When the reaction P=O + NH3 → P(NH2)-OH of one molecule with one P=O bond in borophosphosilicate glass with three B and two P to 14 Si (modelled as Si28B6P4O75) (at one 1.45 Å bond picked as typical, with the attacked P bonded to O at 1.45, O at 1.56, O at 1.56 and O at 1.58 Å, and the double bond's O to 1 P, in the product) is calculated with r2SCAN+rVV10 (remark: the glass is a bond-switching model), the distance from the attacked P to the double bond's O is 1.59 Å, the distance from the attacked P to the molecule's N is 1.73 Å, the distance from the molecule's N to the transferred H is 2.20 Å and the distance from the double bond's O to the transferred H is 1.00 Å.